Calculations on the dication [ScCl(H2O)5]²⁺ in water (octahedral coordination, spin singlet) with B3LYP-D4/C-PCM with no outer waters yield a bond distance between Sc and Cl of 2.382 Å, a shortest Sc–OH2 bond length of 2.133 Å and a largest Sc–Ow bond distance of 2.166 Å.